DFT results

compound & symmetry & case & theory & remark & calculated VBM–CBM gap [eV] \\
\hline
PbAlGeH & P3m1 & +1.5% strain applied along the [0001] axis & GGA-PBEsol & - & 0.00 \\
NaLi₂H₃ & P3̄m1 & +2% strain along [112̄0], no Poisson relaxation & HSE & - & 4.76 \\
rutile FeF₂ & - & (001) plane strained biaxially by -1% & GGA-PBE & doubtful: it relaxed to a cell whose proportions differ from the given one's by over 8% & 0.45 \\
cubic SrF₂ & - & (110) biaxial strain, ε∥ = +2.4%, ε⊥ = 0 & HSE06@PBE & - & 8.82 \\